DFT results

When Si7C7H in #164 is calculated with HSE, the calculated minimum direct energy gap is 4.47 eV.
We ran r2SCAN+rVV10 on hydrogen in an interstitial position (H_i) in SnAl2BeAs4 in #31 (remark: may include the filling of a band) and found that its single-atom hydrogen binding energy in the host is -1.66 eV.
We ran HSE on Ca2AsN3 in #36 and found that its calculated band-gap energy is 3.93 eV.
When Al2ZrSi in #51 is calculated with r²SCAN, the formation energy is -0.39 eV/atom.
When Hf6BiTe in P4/mmm is calculated with r²SCAN, the cell volume per atom is 22.1 Å³ per atom.
We ran r2SCAN+rVV10 on MoW18NS34 in #156 and found that its shear modulus is 42 GPa and its elastic modulus is 102 GPa.
We ran r²SCAN on Ni3Co6MoTi2 in #160 and found that its incompressibility is 217 GPa.
When Sr18Co12O35 in P1 is calculated with r2SCAN+U (remark: the magnetic order is undecided), the net magnetic moment μ is 0.00 Bohr magnetons per atom.
We ran r²SCAN on a (001)-oriented surface of InTlPt2 in #59 (slab: large) and found that its E_ad of H using r²SCAN is -0.49 eV.
When InRe3N6 in P31 is calculated with r²SCAN, the shear modulus is 107 GPa and the elastic modulus is 272 GPa.
When K8H3O in #129 is calculated with r2SCAN+rVV10, the maximum local moment m_max is 0.02 Bohr magnetons, the magnetization is 0.01 T and the magnitude of the spin polarization at the Fermi level is 7 %.
When TiSi2O6 in #15 is calculated with r²SCAN, the calculated minimum direct energy gap is 4.72 eV.
We ran r²SCAN on Ru2CoTi2Si in #164 and found that its shear modulus is 93 GPa and its elastic modulus is 246 GPa.
When La3Cu3P4 in R-3m is calculated with r²SCAN, the crystal density is 5.90 g/cm^3, the E_compound − E_competing phases is 37 meV/atom, the cohesive energy of the solid is 4.82 eV/atom and the DOS(E_F) is 0.07 per eV per atom.
We ran r2SCAN+D4 on ordered Hf1.5Ti0.5Po in #51 and found that its net magnetic moment μ is 0.00 Bohr magnetons per atom.
We ran r²SCAN on AuTaTi2C2 in #194 and found that its shear modulus is 89 GPa and its elastic modulus is 233 GPa.
We ran r²SCAN on SnTa2ZrN in #129 and found that its formation energy is -0.70 eV/atom.
We ran HSE on Rb6PbBr8 in R-3 and found that its calculated band-gap energy is 4.93 eV.
We ran r2SCAN+U on NaNi2Al2SbSi2O12 in P-1 and found that its formation energy is -2.50 eV/atom.
When cubic Laves phase Ir2Th is calculated with r²SCAN, the mean formation energy of a set of vacancies is 1.23 eV.
When SnGeI4 in P2/m is calculated with DD-r2SCANH with spin-orbit coupling, the bandgap difference (lowest direct − fundamental, DD-r2SCANH) is 0.16 eV.
When Si11C13 in P63cm is calculated with HSE, the formation energy is -0.12 eV/atom.
When hydrogen in an interstitial position (H_i) in MoTi2B4C in #160 is calculated with r²SCAN (remark: in a cell of 72 atoms), the single-atom hydrogen binding energy in the host is -1.09 eV and the lattice volume expansion due to a single hydrogen interstitial is 2.3 Å^3.
We ran r²SCAN on a (100)-oriented surface of SrGe in #19 and found that its surface energy σ is 0.59 J/m^2.
We ran HSE06, as a correction to r2SCAN+rVV10 on the (110) surface of Cs2NiTe3 in Cmcm (remark: the crystal distorts in a learned potential) and found that its HSE06 ionization potential is 3.74 eV and its EA (HSE06, most stable surface) is 2.50 eV.
When Sr3Ge7Si5O27 in #1 is calculated with HSE, the calculated minimum direct energy gap is 5.06 eV, the calculated fundamental gap including spin–orbit effects is 4.90 eV, the crystal density is 4.11 g/cm^3 and the E_compound − E_competing phases is 75 meV/atom.
When MnO in P42/mnm is calculated with r²SCAN, the formation energy is -1.87 eV/atom. When MnO (Fm-3m) is measured, the formation enthalpy is -90.8 kcal/mol (298 K).
When NiTbGe in #109 is calculated with r²SCAN, the crystal density is 8.55 g/cm^3, the E_compound − E_competing phases is 24 meV/atom and the DOS(E_F) is 0.65 per eV per atom.
When CdCaRb2F6 in #26 (start: r²SCAN) is calculated with GW (G0W0 from r2SCAN), the calculated band-gap energy is 7.99 eV.
When interstitial H in WAsPSe2 in P3m1 is calculated with the study of a defect (r2SCAN+rVV10, against HSE06's band edges), the defect formation energy at mid-gap under the most favorable growth conditions is 1.67 eV.
When RbZr4Cl5 in P2/c is calculated with r2SCAN+rVV10, for its lowest face, the surface energy γ is 0.11 J/m^2 and the work function is 3.92 eV.
When Ni2Pd4AgAu3 in C2/m is calculated with r²SCAN (remark: the magnetic order is undecided), the maximum local moment m_max is 1.17 Bohr magnetons, the magnetization is 0.22 T, the magnitude of the spin polarization at the Fermi level is 42 % and the energy of the lowest non-ferromagnetic order relative to the ferromagnetic state is 4 meV per magnetic atom.